DFT results

* Pb4S2TeSe (space group Fmm2): DFT (PBEsol) mixing enthalpy with respect to Pmm2 Pb₂STe and Pmm2 Pb₂SSe 8.087 meV per atom